DFT results

A dilute Zr solute on Hf's site in HfB12 (Fm-3m) was studied in r2SCAN meta-GGA (remark: with a chemical potential of -3.21 eV for the replaced atom), where its heat of solution from its element equals -3.64 eV.
Within r2SCAN meta-GGA, the (0001) surface of DyZnPO (R-3m) (ending in Zn over P) is found to have an outer atoms move out from slab middle (Zn) of -0.25 Å.
A vacant Ru site (Va_Ru) in half-Heusler VRuSb (growth conditions most conducive to defect formation) was studied in r2SCAN with HSE06 band edges (remark: further charges may be stable), where its formation energy with Fermi level in mid gap equals 2.00 eV.
A (101) slab of NdRuAsO (No. 129) (terminated by As over RuO) was studied in r2SCAN meta-GGA, where its surface energy equals 1.4 J/m².
Mg vacancy in MgCdGe2As4 (I-4) was studied in r2SCAN+rVV10 with HSE06 band edges, where its unpaired electrons (charge -1) equals 1 and its unpaired electrons (charge -2) equals 0.00.
Within r2SCAN meta-GGA, a (100) slab of La3Nb8O24 (No. 12) (terminated by a half-occupied layer of O over O and, on the other side, terminated by a half-occupied layer of O over Nb2O2) is found to have a mean surface energy of 1.04 J/m² and a mean tensile surface stress averaged over directions of 0.5 N/m.
A (100) slab of NbVP (No. 62) (terminated by P over V) was studied in r2SCAN meta-GGA, where its surface energy equals 2.4 J/m².
HgCdAsBr (No. 51) was studied in r2SCAN+rVV10, where its calculated layer band gap equals 1.87 eV, its calculated layer least direct gap equals 1.95 eV and its calculated layer band gap with spin-orbit coupling equals 1.88 eV.
The (10-10) surface of CoPdSb2 (P-3m1) (ending in Sb over CoPd) was studied in r2SCAN meta-GGA, where its tensile surface stress averaged over directions equals 0.4 N/m.
F on O's site next to a vacancy of Hf in HfSiO4 (I41/amd) was studied in PBE0 (remark: F_O–v_Hf(-5) has rearranged away from the named sites; the host may rearrange around F_O–v_Hf(-5); F_O–v_Hf(-5) may not be converged), where its transition level above valence band (-3/-5) equals 7.35 eV.
A random solid solution of Ag0.033Be0.967Se (No. 216) was studied in r2SCAN meta-GGA (remark: Its Ag was calculated without spin, though such an ion may have a moment. In our three tests the state with spin was the lower, so these values may be a wrong state's), where its volume equals 17 Å³ per atom.
Interstitial S in rock-salt BaS (Fm-3m) was studied in DD-RSH-CAM, where its transition level above valence band (+2/0) equals 0.98 eV, its transition level below conduction band (+2/0) equals 2.91 eV, its transition level above valence band (0/-2) equals 3.40 eV and its transition level below conduction band (0/-2) equals 0.49 eV.